Simulation summary

crystal  theory  remark  result  observed
Ag₂BaS₂(0001) [P3̄m1]/SnSb₂Te₄(0001) [R3̄m] interface  r2SCAN+rVV10  -  work of separation 0.54 J/m²; shortest distance across 2.84 Å; interface dipole 0.46 eV  -
interface between YZn₁₂ and ZnSe(110)  r2SCAN with HSE06 band edges  this method failed its lab check  electron barrier 0.53 eV; hole barrier 1.76 eV  -
Si₂N₂O(110) [Cmc2₁]/Ca₃BN₃(110) [P4/mmm] junction  r2SCAN+rVV10 with HSE06 band edges  -  valence offset (film less substrate) -2.75 eV; conduction offset (film less substrate) 2.61 eV  -
ZnTe(100) [F4̄3m]/InP(100) [F4̄3m] junction, lattice match 2  r2SCAN+rVV10 with HSE06 band edges  this method missed its lab check  conduction offset (film less substrate) 1.26 eV  -
Ni4B3 on SiGe(110)  r2SCAN with HSE06 band edges  this method failed its lab check  electron barrier 0.63 eV; hole barrier 0.40 eV  -
ZrNi₃(101̄0) [P6₃/mmc]/B(101̄1) [R3̄m] interface  r2SCAN+rVV10  -  shortest distance across 1.99 Å; interface dipole -0.68 eV  -
interface between PdGa and ZnO(0001̄)  DFT-r2SCAN  -  interface energy 1.31 J/m²  -
Pd₃Sn(111) [Pm3̄m]/Sb(0001) [R3̄m] interface  r2SCAN+rVV10  -  work of separation 1.29 J/m²; shortest distance across 2.56 Å; contact potential 0.43 eV  -
interface between TiSi and AlN(0001̄)  r2SCAN with HSE06 band edges  this method failed its lab check  electron barrier 2.49 eV; hole barrier 3.12 eV  -
interface between In and ZnO(101̄0)  r2SCAN with HSE06 band edges  this method failed its lab check  electron barrier 0.01 eV; hole barrier 2.49 eV  In on ZnO: Schottky barrier for electrons = 0.3 eV (300 K)
BaZrO₃(100) [Pm3̄m] (distorted by relaxation)/Ir(100) [Fm3̄m] interface  r2SCAN+rVV10  this method missed its lab check  static permittivity of the film's bulk crystal along the normal 50.1; electronic permittivity of the film's bulk crystal along the normal 4.51  -
PbTiO₃(100) [P4mm]/Sb₂Se₃(100) [Pnma] interface  r2SCAN+rVV10  -  work of separation 0.40 J/m²; shortest distance across 2.69 Å; interface dipole 0.33 eV  -